compound & symmetry & system & measured & functional & result \\
\hline
In2GeS & I-42d & - & - & HSE & minimum vertical separation between the two lowest conduction bands near the CBM (HSE06, up to 5 eV) 1.64 eV \\
Ag8Sn3 & C2/m & - & - & r²SCAN & unscreened plasma frequency ω$_{p}$ from the r²SCAN functional 6.06 eV; r2SCAN resistivity of a square wire of width 8 nm at 300 K 25.8 micro-ohm cm; phonon-limited resistivity at 77 K from the Ziman formula (r2SCAN) 3.32 micro-ohm cm; Drude mean free time of electrons at 300 K from the r2SCAN functional 8.8 fs; temperature coefficient of resistivity (TCR) due to electron-phonon scattering at 300 K, calculated with r2SCAN 0.341 % per K; resistivity anisotropy ρ$_{max}$/ρ$_{min}$ (r2SCAN) 1.80 \\
CaCu$_{2}$O$_{4}$ & #88 & - & - & HSE & theoretical direct band gap 2.31 eV \\
CuCrSbO$_{6}$ & #102 & - & - & r2SCAN+U & largest site-resolved magnetic moment 1.69 Bohr magnetons; μ_0M_s 0.00 T; E(lowest non-FM order) − E(FM) -92 meV per magnetic atom \\
Sr$_{2}$PdGa & #160 & - & - & r2SCAN+rVV10 & ΔE$_{f}$ -0.55 eV atom⁻¹ \\
Ca$_{3}$Cr$_{2}$O$_{7}$ & #36 & - & - & r2SCAN+U & theoretical E$_{P}$ at the smallest direct gap 0.00 eV; theoretical optical absorption edge minus bandgap 0.23 eV; birefringence at 589 nm 0.681; index of refraction n for 589 nm light 2.94 \\
Li$_{2}$TiN$_{2}$ & #164 & (0001) facet & - & r²SCAN & ionization potential (IP) 2.07 eV \\
zinc carbodiimide (ZnCN$_{2}$) & #122 & - & - & HSE06+D3 & ΔE$_{f}$ -0.09 eV atom⁻¹ \\
TiNbRe2 & Fm-3m & - & - & Ziman's formula (on r2SCAN's electron-phonon coupling, with PBEsol's spin-orbit correction) & phonon-limited TCR at 300 K 0.380 % per K \\
Ba$_{4}$Sb$_{2}$O & #107 & - & - & r2SCAN+rVV10 & lattice thermal conductivity κ$_{a}$ at 300 K from r2SCAN BTE calculations 1.43 W m-1 K-1; b-axis lattice thermal conductivity at 300 K from the Boltzmann transport equation with r2SCAN 1.43 W m-1 K-1; c-axis phonon thermal conductivity κ$_{ph}$ at T = 300 K (Boltzmann transport equation, r²SCAN meta-GGA) 1.04 W m-1 K-1; phonon MFP at 50% of cumulative κ$_{L}$ at 300 K from the Boltzmann transport equation with r2SCAN 19.9 nm; lattice contribution to the thermal conductivity at 300 K (directional average, single isotope per element, r2SCAN + BTE) 1.30 W m-1 K-1; four-phonon (4ph) share of scattering among the phonons responsible for heat transport at 300 K from the Peierls–Boltzmann equation in r2SCAN 8.5 % \\
layered perovskite calcium pyroniobate & #4 & - & static permittivity = 45 (monoclinic, constant strain, 33 component) & r2SCANh & static relative permittivity 34.9 \\
Y$_{2}$ZrN$_{3}$ & #164 & - & - & r2SCAN, Reuss's bound at 300 K & r2SCAN Reuss-averaged bulk modulus at 300 K 192.4 GPa \\